When C2/c LuNbO4(010) on Cmcm CsCuO(100) is calculated with r2SCAN+rVV10, the ideal work of separation (W_sep) is 0.874 J m-2, the shortest interatomic distance across the interface is 2.09 Å and the dipole-induced potential shift at the interface is 2.08 eV.
We ran r2SCAN+rVV10 on TiSi2 (001) (Fddd) deposited on rhombohedral GaGeTe (0001) (remark: this method failed a lab check: work of separation) and found that its ideal work of separation (W_sep) is 0.518 J m-2.
We ran r2SCAN+rVV10 on trigonal SnSe2 (0001) deposited on tetragonal TeO2 (110) and found that its ideal work of separation (W_sep) is 0.195 J m-2, its shortest interatomic distance across the interface is 3.42 Å and its dipole-induced potential shift at the interface is 0.137 eV.
We ran r2SCAN+rVV10 on rhombohedral Sb2TeSe2 (0001) deposited on tetragonal ZrO2 (101) and found that its ideal work of separation (W_sep) is 0.324 J m-2, its shortest interatomic distance across the interface is 3.23 Å and its dipole-induced potential shift at the interface is -0.0928 eV.
When tetragonal In (101) deposited on tetragonal Mo2B (101), lattice match 3 is calculated with r2SCAN+rVV10, the ideal work of separation (W_sep) is 2.83 J m-2, the shortest interatomic distance across the interface is 2.40 Å and the Φ(In) − Φ(Mo2B) is -0.0967 eV.
We ran r2SCAN+rVV10 on trigonal BaMg2P2 (0001) deposited on tetragonal SnO2 (101) and found that its ideal work of separation (W_sep) is 1.61 J m-2, its shortest interatomic distance across the interface is 1.93 Å and its dipole-induced potential shift at the interface is -2.17 eV.
We ran r2SCAN+rVV10 on R-3 Pd20Te7(11-20) on P63/mmc Hf(10-10) and found that its ideal work of separation (W_sep) is 4.21 J m-2, its shortest interatomic distance across the interface is 2.54 Å and its Φ(Pd20Te7) − Φ(Hf) is 0.915 eV.
When cubic RuAl (110) deposited on cubic TaN (100) is calculated with r2SCAN+rVV10, the ideal work of separation (W_sep) is 3.55 J m-2, the shortest interatomic distance across the interface is 2.15 Å and the Φ(RuAl) − Φ(TaN) is 1.70 eV.
We ran r2SCAN+rVV10 on CuPd(110) on CaTiO3(001) (orthorhombic perovskite structure) (remark: this method failed a lab check: a work of adhesion's change between two substrates) and found that its separation work is 1.25 J m-2, its effective work of adhesion min(W_sep, 2γ_metal) is 1.25 J m-2 and its Young–Dupré contact angle is 111 degrees.
When rhombohedral Ba2BiSbO6 (10-11) deposited on hexagonal AlN (10-10) is calculated with r2SCAN+rVV10, the ideal work of separation (W_sep) is 1.82 J m-2, the shortest interatomic distance across the interface is 1.82 Å and the dipole-induced potential shift at the interface is -2.15 eV.
We ran r2SCAN+rVV10 on tetragonal NbPd3 (001) deposited on tetragonal Mo2B (001) and found that its ideal work of separation (W_sep) is 5.35 J m-2, its shortest interatomic distance across the interface is 2.06 Å and its Φ(NbPd3) − Φ(Mo2B) is -0.259 eV.
When hexagonal WSe2 (0001) deposited on orthorhombic Ag2O3 (010) is calculated with r2SCAN+rVV10, the ideal work of separation (W_sep) is 0.668 J m-2, the shortest interatomic distance across the interface is 1.69 Å and the dipole-induced potential shift at the interface is -1.36 eV.
When hexagonal Cr2AlC (10-10) deposited on cubic TiN (100) is calculated with r2SCAN+rVV10, the ideal work of separation (W_sep) is 1.25 J m-2, the shortest interatomic distance across the interface is 1.93 Å and the Φ(Cr2AlC) − Φ(TiN) is 1.62 eV.
We ran r2SCAN+rVV10 on tetragonal W5Si3 (100) deposited on rhombohedral AlF3 (01-12) (remark: this method failed a lab check: work of separation) and found that its ideal work of separation (W_sep) is 0.597 J m-2.
We ran r2SCAN+rVV10 on cubic CdSe (110) deposited on tetragonal Mg2NF (001) and found that its ideal work of separation (W_sep) is 0.713 J m-2, its shortest interatomic distance across the interface is 2.28 Å and its dipole-induced potential shift at the interface is 1.45 eV.
When hexagonal Ti2AlN (0001) deposited on cubic InSb (111)A is calculated with r2SCAN+rVV10 (remark: this method failed a lab check: work of separation), the ideal work of separation (W_sep) is 3.05 J m-2.